PBEsol on rescaled r²SCAN geometries predicts that (111) cleavage with Cu replacing Pt atoms at the fracture plane in Pt (Fm-3m) (Cu coverage 3.72 atoms nm⁻² or 1 per 4 primitive 1×1 cells, no net cell charge, cleavage through a 2.27 Å interlayer gap) (remark: the same calculation in r2SCAN missed its lab check) has a change in relaxed ideal work of fracture per Cu atom (energy at the new surface minus that in the bulk, negative if embrittling) of 0.37 eV and a relative change in relaxed cleavage energy compared with the pristine crystal of 6.0 %.